Compound, Case, Method, Remark, Stable charge across the gap of In0.5Ga0.5As [e]
regular As-As bond near the Al2O3/As-terminated In0.5Ga0.5As(001) interface, "within In0.5Ga0.5As at 1.2 Å from interface 2, formed by Al2O3 and the lower In0.5Ga0.5As(001) surface terminated by arsenic", TASK, one site in one model; shallow levels aren't counted; a lower state of another sort isn't counted, 0.00